Computed values

1. Fe7Pt (Cmmm): GGA-PBEsol largest Fe–ligand distance in the first coordination shell 3.008 Å
2. Fe4GaIr2Ru2Ti4Zn3 (Fmm2), at 2 GPa: r²SCAN (remark: doubtful) largest Fe–ligand distance in the first coordination shell 2.641 Å, volume change -1.196 %
3. CoFe3Mn2 (C2/m), -1.6% biaxial strain in the (001) plane: GGA-PBEsol (remark: doubtful) largest Fe–ligand distance in the first coordination shell 2.475 Å, strain along the (001) plane normal 1.167 %
4. Co2FeRuY4 (Pm), -0.75% biaxial strain in the (010) plane: GGA-PBEsol largest Fe–ligand distance in the first coordination shell 2.208 Å, strain along the (010) plane normal 0.749 %
5. Fe3Mn2NiPt2 (Pmm2), at 3 GPa: r²SCAN (remark: not the ground state) largest Fe–ligand distance in the first coordination shell 2.838 Å, volume change -1.772 %
6. CaEuFe4Si4 (Cmmm), -1% biaxial strain in the (010) plane: GGA-PBEsol largest Fe–ligand distance in the first coordination shell 2.257 Å, strain along the (010) plane normal 1.223 %
7. B2CoFe2 (Immm): GGA-PBEsol largest Fe–ligand distance in the first coordination shell 2.727 Å
8. B4CoFe7 (Amm2), at 3 GPa: GGA-PBEsol largest Fe–ligand distance in the first coordination shell 2.642 Å, volume change -1.135 %
9. Fe2PdNi5 (Pbam), -1% biaxial strain in the (001) plane: GGA-PBEsol largest Fe–ligand distance in the first coordination shell 2.577 Å, strain along the (001) plane normal 1.212 %
10. CoFe5MnNi (Immm): GGA-PBEsol largest Fe–ligand distance in the first coordination shell 2.424 Å
11. Fe3NiO6 (Cmmm), -3% uniaxial strain along [001]: r²SCAN largest Fe–ligand distance in the first coordination shell 1.929 Å, mean strain normal to the load axis 0.821 %
12. Fe5GaGeMn (Amm2), +1.5% uniaxial strain along [010]: GGA-PBEsol largest Fe–ligand distance in the first coordination shell 2.672 Å, mean strain normal to the load axis -0.487 %
13. Fe9Ge (C2/m), +0.8% uniaxial strain along [001]: GGA-PBEsol largest Fe–ligand distance in the first coordination shell 2.909 Å, mean strain normal to the load axis -0.159 %
14. FeS3U (Cmcm), +1.6% uniaxial strain along [001]: GGA-PBEsol largest Fe–ligand distance in the first coordination shell 2.287 Å, mean strain normal to the load axis -0.728 %
15. FeMnPtTi (Pmmm), +2.4% uniaxial strain along [001]: GGA-PBEsol largest Fe–ligand distance in the first coordination shell 2.826 Å, mean strain normal to the load axis -0.806 %
16. post-perovskite ferric oxide (Cmcm), -0.8% biaxial strain in the (001) plane: r²SCAN largest Fe–ligand distance in the first coordination shell 2.608 Å, strain along the (001) plane normal 1.181 %
17. C14H8Fe2N6O4S4 (P-1), at 4 GPa: HSE06+D3 largest Fe–ligand distance in the first coordination shell 1.753 Å, volume change -18.32 %
18. FeCoMn (Pnma), +1% uniaxial strain along [010]: r²SCAN largest Fe–ligand distance in the first coordination shell 2.454 Å, mean strain normal to the load axis -0.215 %
19. FeNi4Rh (Amm2), -1% biaxial strain in the (001) plane: GGA-PBEsol largest Fe–ligand distance in the first coordination shell 2.601 Å, strain along the (001) plane normal 0.897 %
20. Fe3Ni (Immm), at 8 GPa: GGA-PBEsol largest Fe–ligand distance in the first coordination shell 2.856 Å, volume change -3.805 %
21. FeNi5 (Cmmm), +3% uniaxial strain along [001]: GGA-PBEsol largest Fe–ligand distance in the first coordination shell 2.488 Å, mean strain normal to the load axis -1.013 %
22. FeMnSi2Y (F222), at 3 GPa: GGA-PBEsol largest Fe–ligand distance in the first coordination shell 2.284 Å, volume change -1.879 %
23. Co2Fe3MnNi2 (Amm2), at 10 GPa: GGA-PBEsol largest Fe–ligand distance in the first coordination shell 2.456 Å, volume change -4.411 %
24. Fe2Ni2Pt3 (Cm), -2% biaxial strain in the (010) plane: GGA-PBEsol largest Fe–ligand distance in the first coordination shell 2.735 Å, strain along the (010) plane normal 1.890 %
25. Ag2FeS4Sn (Fmm2), +1% biaxial strain in the (001) plane: GGA-PBEsol largest Fe–ligand distance in the first coordination shell 2.255 Å, strain along the (001) plane normal -1.374 %
26. VFe2Pt2 (C2/m), -2% uniaxial strain along [010]: GGA-PBEsol (remark: doubtful) largest Fe–ligand distance in the first coordination shell 2.726 Å, mean strain normal to the load axis 0.827 %
27. Fe6MoTi5 (Immm), +1.2% uniaxial strain along [100]: GGA-PBEsol largest Fe–ligand distance in the first coordination shell 2.550 Å, mean strain normal to the load axis -0.394 %
28. FeGeMn (Pmmn), +2.4% biaxial strain in the (001) plane: GGA-PBEsol largest Fe–ligand distance in the first coordination shell 2.657 Å, strain along the (001) plane normal -1.723 %
29. C10H10Fe (P21/c), at 1 GPa: HSE06+D3 largest Fe–ligand distance in the first coordination shell 2.045 Å, volume change -7.760 %
30. CoFe3 (Immm): r²SCAN largest Fe–ligand distance in the first coordination shell 2.496 Å
31. FeCo3B4 (Pm), -2.25% uniaxial strain along [010]: GGA-PBEsol largest Fe–ligand distance in the first coordination shell 2.111 Å, mean strain normal to the load axis 0.823 %
32. Cr3Fe (Cmcm), -0.8% biaxial strain in the (001) plane: r²SCAN largest Fe–ligand distance in the first coordination shell 2.832 Å, strain along the (001) plane normal -2.249 %